Simulation summary

monoclinic CaYAuSe3 (P2_1/m) / DFT-r2SCAN / solar energy absorption of an opaque layer: 72 % / T_lum (film thickness 10 nm): 66 % / energy width ΔE of the hyperbolic window: 0.00 eV / average interband contribution to Im(ε) in the 800–2500 nm range: 1.4
tetragonal SrRh4B4 (P4_2/n) / DFT-r2SCAN / average interband contribution to Im(ε) in the 800–2500 nm range: 19
monoclinic Tm(SeO3)F (P2_1/c) / DFT-r2SCAN (remark: 4f levels left out) / slope of E_g versus pressure: -5.2 meV/GPa / calculated dE_g/d ln V: 0.37 eV / calculated volume deformation potential of the minimum direct band gap: 0.57 eV / K: 71.9 GPa
cubic YbNi2 (Fd-3m) / DFT-r2SCAN / stiffness matrix element C11: 175 GPa / stiffness matrix element C12: 91.4 GPa / stiffness matrix element C44: 63.3 GPa
monoclinic Ni2GeSi (P2_1/m) / DFT-r2SCAN / reflectance at a wavelength of 450 nm: 48 % / reflectance at a wavelength of 550 nm: 54 % / reflectance at a wavelength of 633 nm: 54 % / reflectance at a wavelength of 650 nm: 53 %
trigonal RbKPaCl6 (P-31c) / r2SCAN+rVV10 / cell volume per atom: 35 Å³ per atom
tetragonal Rb2PtI4 (I4/mmm) / DFT-HSE06 / calculated energy gap: 2.4 eV
Ti4NbMn (C2/m) / DFT-r2SCAN / C_abs/V of a small sphere in water (400–700 nm): 11 μm²/μm³ / C_abs/V of a small sphere in water (700–1350 nm): 4.1 μm²/μm³
monoclinic Na3Sc(PO4)2 (C2/m) / DFT-r2SCAN / electric field gradient (EFG) V_zz at scandium nuclei: -2.32 ×10²¹ V/m² / η of the EFG at Sc: 0.41 / modulus of the scandium nuclear quadrupole coupling e²Qq/h: 12.3 MHz / highest NQR transition frequency for Sc: 2.59 MHz / electric field gradient (EFG) V_zz at phosphorus nuclei: -2.35 ×10²¹ V/m² / η of the EFG at P: 0.13
cubic Ra2FeThO6 (Fm-3m) / r2SCAN+U / ΔE_f: -2.8 eV/atom
CaPu2Br6 (C2/m) / r2SCAN+rVV10 / conduction-band density-of-states effective mass: 0.51 m_e / effective density of states in the conduction band at 300 K: 9.3e+18 cm⁻³ / separation between the lowest conduction band and the next one of the same spin: 0.08 eV / energy offset to the CBM of the other spin channel: 0.74 eV / hole effective mass m_h*: 24 m_e / valence-band density-of-states effective mass: 16 m_e
tetragonal SrPd2As2 (P4/mmm) / DFT-r2SCAN / unscreened plasma energy of the conduction electrons: 4.48 eV / minimum unscreened ħω_p over polarizations: 4.15 eV / lowest bulk plasmon energy: 13.44 eV / solar energy absorption of an opaque layer: 46 % / T_lum (film thickness 10 nm): 34 % / energy width ΔE of the hyperbolic window: 0.00 eV